r2SCAN+U predicts that Cu1 Na2 O7 P2 (space group C2/c) has a density ρ of 3.09 g cm⁻³ and a signed distance to the hull of all other phases (positive above) of -13 meV per atom.
the RPA on formation and cohesion (on r2SCAN's orbitals) predicts that ZrNbH4 (space group P4/mmm) has an atomisation energy per atom within the random phase approximation (RPA) of 4.07 eV/atom.
r²SCAN predicts that F6 Rb3 Sc1 (space group Fm-3m) has a formation energy from the elements of -3.5 eV/atom.
r²SCAN predicts that MnPd5 (space group P-62m) has a mean atomic volume of 15 Å^3/atom.
PBEsol predicts that Nb2Cr2C3 (space group C2/m) has a shear modulus μ of 164 GPa and a modulus of elasticity in tension of 406 GPa.
GW (G0W0@HSE06) gives Ba2PtH6 (space group Cmce) a calculated electronic band gap of 3.3 eV.
r²SCAN gives the (110) surface of AgCu3V4O12 (space group Im-3) a surface energy of 0.8 J/m^2.
r²SCAN gives Pd1 Te5 (space group P-3m1) a magnetic moment per atom of 0.0 μB/atom.